r²SCAN predicts that In at the La position (In_La) (site 1 of 4) in H-type lanthanum disilicate (space group P-1, No. 2) (1/8 substitution) has a substitution energy of 6.70 eV.